Task: estimate the r²SCAN result for ZnSr$_2$GeS$_5$ (space group Pca2$_1$, orthorhombic).
Answer: theoretical density 3.65 g/cc, signed distance to the hull of all other phases (positive above) 34 meV per atom and cohesive energy 4.09 eV/atom

Task: estimate the r²SCAN result for ZrZn$_2$GeN$_4$ (space group Pc, monoclinic).
Answer: signed distance to the hull of all other phases (positive above) 19 meV per atom

Task: estimate the r²SCAN result for AlMn$_2$WC (space group P4/mmm, tetragonal).
Answer: formation energy per atom -0.10 eV/atom

Task: estimate the r²SCAN result for Ga$_3$NbB$_2$ (space group Amm2, orthorhombic).
Answer: mean atomic volume 14.4 Å³ per atom

Task: estimate the r²SCAN result for Cr$_3$V$_2$Si (space group Cmcm, orthorhombic).
Answer: total magnetic moment per atom 0.64 μ_B/atom

Q: What does PBEsol give for Os$_3$HfB (space group Pm$\bar{3}$m, cubic)?
A: The elastic shear modulus is 186 GPa and the E is 463 GPa.

Task: estimate the r²SCAN result for MgBa$_3$O$_4$ (space group P$\bar{6}$m2, hexagonal).
Answer: mean atomic volume 19.2 Å³ per atom

Task: estimate the r²SCAN result for HfSnTe3 (space group Pnma).
Answer: total magnetic moment per atom 0.00 μ_B/atom

Q: What does r2SCAN+rVV10 give for the (001) surface plane of In$_2$AgAsS$_2$ (space group I$\bar{4}$m2, tetragonal)?
A: The VBM depth below vacuum is 5.52 eV.

Q: What does r2SCAN+rVV10 give for MgSbTe (space group P3m1)?
A: The total magnetic moment per atom is 0.00 μ_B/atom.

Q: What does HSE06 give for Mg2Fe2Tc2O9 (space group P-3c1)?
A: The calculated bandgap energy is 2.71 eV.

Task: estimate the r²SCAN result for Al$_2$Na$_2$K$_3$RbH$_{12}$ (space group P$\bar{4}$m2, tetragonal).
Answer: K$_0$ 29 GPa